First-principles data

Task: estimate the r2SCAN+rVV10//rev-vdW-DF2 result for the decomposition of surface-bound SiH$_2$OH to surface-bound SiHOH and hydrogen adatom on Mo(321) (remark: the same calculation in rev-vdW-DF2 missed its lab check).
Answer: activation energy (E$_a$) relative to the adsorbed reactant state 0.07 eV

Q: What does r2SCAN+rVV10//rev-vdW-DF2 give for dissociation of adsorbed N(CH$_3$)$_3$ into CH$_3$N(CH$_2$)CH$_3$* and H* on Al-terminated θ-CuAl$_2$(001) (remark: the same calculation in rev-vdW-DF2 missed its lab check)?
A: The activation energy (E$_a$) relative to the adsorbed reactant state is 1.49 eV and the E$_{TS}$ − E(gas-phase reactant) is 0.42 eV.

Task: estimate the optB88-vdW//rev-vdW-DF2 result for the reaction cyclo[CCH(O)CH2CH2CHCHCH2CH2]* → cyclo[CCH(O)CH2CH2CCHCH2CH2]* + H* on Ir(111) (remark: the same calculation in rev-vdW-DF2 missed its lab check).
Answer: activation energy (E$_a$) relative to the adsorbed reactant state 0.06 eV

Task: estimate the RPBE//rev-vdW-DF2 result for the reaction AlH2(N(CH3)2)* → AlH2* + N(CH3)2* on Al-terminated Al3Ta(110).
Answer: activation energy (E$_a$) relative to the adsorbed reactant state 0.93 eV and E$_{TS}$ − E(gas-phase reactant) -0.64 eV

Q: What does rev-vdW-DF2 give for the reaction CNH* → NH* + C* on Mo/Si-terminated tetragonal MoSi2(110) (remark: this method missed its lab check)?
A: The activation energy (E$_a$) relative to the adsorbed reactant state is 1.18 eV.

Task: estimate the optB88-vdW//rev-vdW-DF2 result for the dissociation step *CH$_3$C → *CH$_3$ + *C on the (110) facet of IrAl terminated by both Al and Ir (remark: the same calculation in rev-vdW-DF2 missed its lab check).
Answer: activation energy (E$_a$) relative to the adsorbed reactant state 1.97 eV

Task: estimate the r2SCAN+rVV10//rev-vdW-DF2 result for splitting of chemisorbed CH$_2$C(CH$_2$)N into adsorbed CH$_2$C(CH)N and a hydrogen adatom on Si-terminated TaSi$_2$(10$\bar{1}$2) (remark: the same calculation in rev-vdW-DF2 missed its lab check; the surface itself rearranges).
Answer: activation energy (E$_a$) relative to the adsorbed reactant state 1.03 eV

Task: estimate the RPBE//rev-vdW-DF2 result for Cu(111): cyclo[CH(O)CH$_2$CHCHCHCH$_2$CH$_2$CH]* → cyclo[CH$_2$CH$_2$CHCHCH$_2$CHCHCH]* + O*.
Answer: activation energy (E$_a$) relative to the adsorbed reactant state 0.83 eV

Task: estimate the r2SCAN+rVV10//rev-vdW-DF2 result for the I dissociation step SiI$_2$OC(CH$_3$)(CHC(CH$_3$)(O))(ad) → SiIOC(CH$_3$)(CHC(CH$_3$)(O))(ad) + I(ad) on the Si-terminated IrSi(011) slab (bulk cell with b < a < c) (remark: the same calculation in rev-vdW-DF2 missed its lab check).
Answer: activation energy (E$_a$) relative to the adsorbed reactant state 0.21 eV

Task: estimate the rev-vdW-DF2 result for the reaction CF3C(O)2CHC(CF3)O* → CHC(CF3)O* + CF3C(O)O* on Rh(211) (remark: this method missed its lab check).
Answer: activation energy (E$_a$) relative to the adsorbed reactant state 0.53 eV

Task: estimate the optB88-vdW//rev-vdW-DF2 result for the reaction Ru(C2H5)Cp(CO)2* → Ru(C2H5)Cp(CO)* + CO* on Ru(0001) precovered with 1.3 (Cp) per nm² (1.59 nm² cell) (remark: the same calculation in rev-vdW-DF2 missed its lab check on clean surfaces' barriers).
Answer: activation energy (E$_a$) relative to the adsorbed reactant state 0.01 eV, E$_{TS}$ − E(gas-phase reactant) -2.69 eV and change in apparent activation energy relative to the clean surface, both measured from the gas phase -0.10 eV

Q: What does r2SCAN+rVV10//rev-vdW-DF2 give for the bond scission of adsorbed SiClN(CH$_3$)$_2$ that gives N(CH$_3$)$_2$* and SiCl* on the Si-terminated (10$\bar{1}$2) surface of NbSi$_2$ (remark: the same calculation in rev-vdW-DF2 missed its lab check)?
A: The activation energy (E$_a$) relative to the adsorbed reactant state is 0.41 eV.

Q: What does r2SCAN+rVV10//rev-vdW-DF2 give for SiClI$_3$* dissociation into SiI$_3$* and Cl* on the Si-terminated C49-TiSi$_2$(021) surface (a < c < b) (remark: the same calculation in rev-vdW-DF2 missed its lab check; the path may rise further; only an estimate, as no saddle converged; further bonds break past the saddle)?
A: The activation energy (E$_a$) relative to the adsorbed reactant state is 0.25 eV and the E$_{TS}$ − E(gas-phase reactant) is -0.34 eV.

Task: estimate the RPBE//rev-vdW-DF2 result for the dissociation step *CNH → *NH + *C on the (100) facet of HfN terminated by both Hf and N (remark: the program warned about an electronic state; the barrier may be too low, as DFT didn't follow the whole path).
Answer: activation energy (E$_a$) relative to the adsorbed reactant state 1.42 eV

Q: What does RPBE//rev-vdW-DF2 give for CHCHC(ads) → CHC(ads) + CH(ads) on mixed-terminated (N/Ti) TiN(100)?
A: The activation energy (E$_a$) relative to the adsorbed reactant state is 1.85 eV.

Q: What does rev-vdW-DF2 give for SiCl* dissociation to Cl* and Si* on δ-Ni$_2$Si(100) with Ni termination (indexed with b < a < c) (remark: this method missed its lab check; the saddle is mainly another motion than the bond's breaking)?
A: The activation energy (E$_a$) relative to the adsorbed reactant state is 0.32 eV.

Q: What does RPBE//rev-vdW-DF2 give for the reaction Mo(HN(CH3)2)(N(CH3)2)(NH2)* → Mo(N(CH3)2)(NH2)* + HN(CH3)2* on Mo/N-terminated β-Mo2N(001) (remark: only an estimate, as no saddle converged)?
A: The activation energy (E$_a$) relative to the adsorbed reactant state is 0.62 eV.

Q: What does r2SCAN+rVV10//rev-vdW-DF2 give for the reaction Al(Cp)* → Al* + (Cp)* on Al/Ni-terminated NiAl(110) (remark: the same calculation in rev-vdW-DF2 missed its lab check)?
A: The activation energy (E$_a$) relative to the adsorbed reactant state is 1.89 eV and the E$_{TS}$ − E(gas-phase reactant) is -0.98 eV.

Task: estimate the optB88-vdW//rev-vdW-DF2 result for AlClI$_2$* → AlClI* + I* on Al/Sc-terminated Al$_3$Sc(111) (remark: the same calculation in rev-vdW-DF2 missed its lab check).
Answer: activation energy (E$_a$) relative to the adsorbed reactant state 0.10 eV and E$_{TS}$ − E(gas-phase reactant) -2.25 eV

Task: estimate the rev-vdW-DF2 result for the decomposition SiF$_2$I* → SiF$_2$* + I* over MnP-structured RhSi (011), Si termination, axes b < a < c (remark: this method missed its lab check; the saddle has no imaginary mode on a rigid slab).
Answer: activation energy (E$_a$) relative to the adsorbed reactant state 0.00 eV

Task: estimate the RPBE//rev-vdW-DF2 result for the reaction HCN* → CH* + N* on Si-terminated ZrSi2(021) (axes c < a < b).
Answer: activation energy (E$_a$) relative to the adsorbed reactant state 1.18 eV and E$_{TS}$ − E(gas-phase reactant) 0.23 eV

Q: What does optB88-vdW//rev-vdW-DF2 give for the reaction SiO* → O* + Si* on Si-terminated NiSi2(111) (remark: the same calculation in rev-vdW-DF2 missed its lab check)?
A: The activation energy (E$_a$) relative to the adsorbed reactant state is 1.55 eV and the E$_{TS}$ − E(gas-phase reactant) is -0.99 eV.

Task: estimate the r2SCAN+rVV10//rev-vdW-DF2 result for the SiClF* → SiF* + Cl* step on ruthenium/silicon-terminated CsCl-type RuSi(110) (remark: the same calculation in rev-vdW-DF2 missed its lab check).
Answer: activation energy (E$_a$) relative to the adsorbed reactant state 0.64 eV

Task: estimate the rev-vdW-DF2 result for the W(CH$_3$)Cl$_4$* fragmentation step giving WCl$_4$* + CH$_3$* on an W(110) slab (remark: this method missed its lab check).
Answer: activation energy (E$_a$) relative to the adsorbed reactant state 0.46 eV

Task: estimate the optB88-vdW//rev-vdW-DF2 result for the reaction Al(iPr-amd)(CH3)* → Al(CH3)* + iPr-amd* on Al/Co-terminated CoAl(110) (iPr-amd: N,N'-diisopropylacetamidinate) (remark: the same calculation in rev-vdW-DF2 missed its lab check).
Answer: activation energy (E$_a$) relative to the adsorbed reactant state 0.62 eV

Q: What does rev-vdW-DF2 give for C5H5* → cyclo[CCHCHCHCH]* + H* on Co/Si-terminated CoSi(100) (remark: this method missed its lab check; the barrier may be too low, as DFT didn't follow the whole path)?
A: The activation energy (E$_a$) relative to the adsorbed reactant state is 1.12 eV.

Q: What does RPBE//rev-vdW-DF2 give for Rh(CH$_2$CHCH$_2$)* → Rh* + CH$_2$CHCH$_2$* on the Al/Rh-terminated (110) surface of RhAl (remark: DFT didn't follow the whole path)?
A: The activation energy (E$_a$) relative to the adsorbed reactant state is 1.31 eV.

Task: estimate the r2SCAN+rVV10//rev-vdW-DF2 result for Ta((CH$_3$)$_3$CN)(NH$_3$)* → Ta(NH$_3$)* + (CH$_3$)$_3$CN* on the N-terminated ε-TaN(10$\bar{1}$1) surface (remark: the same calculation in rev-vdW-DF2 missed its lab check; the saddle has no imaginary mode on a rigid slab).
Answer: activation energy (E$_a$) relative to the adsorbed reactant state 0.95 eV

Task: estimate the r2SCAN+rVV10//rev-vdW-DF2 result for the reaction CH3C* → CH3* + C* on Sc/Si-terminated ScSi(010) (axes c < a < b) (remark: the same calculation in rev-vdW-DF2 missed its lab check).
Answer: activation energy (E$_a$) relative to the adsorbed reactant state 1.52 eV

Q: What does rev-vdW-DF2 give for Al–Cl bond scission in AlCl* to give Al* and Cl* on Al-terminated Al$_3$Ti(110) (remark: this method missed its lab check)?
A: The activation energy (E$_a$) relative to the adsorbed reactant state is 0.68 eV and the E$_{TS}$ − E(gas-phase reactant) is -1.39 eV.

Task: estimate the RPBE//rev-vdW-DF2 result for the decomposition of surface-bound CHNHC to surface-bound CNHC and hydrogen adatom on Ni(111).
Answer: activation energy (E$_a$) relative to the adsorbed reactant state 1.03 eV

Q: What does rev-vdW-DF2 give for cyclo[CH(SiI$_2$)CHCHCHCH]* → Cp(ads) + SiI$_2$* on the Si-terminated (110) surface of Mo$_3$Si (remark: this method missed its lab check; the barrier may be too low, as DFT didn't follow the whole path; the barrier may be far too high, as the path may not begin at the reactant's lowest pose)?
A: The activation energy (E$_a$) relative to the adsorbed reactant state is 1.02 eV.